Calculated properties

formula	system	method	remark	charge state stable throughout the band gap of GaN [e]
Ga at the Al site near the GaN(0001) interface with Al2O3 on top	4.8 Å from the Ga-face GaN (0001) interface (interface 1) into the amorphous Al2O3, bonded to 4 O	HSE06	one site in one model; shallow levels aren't counted	0.00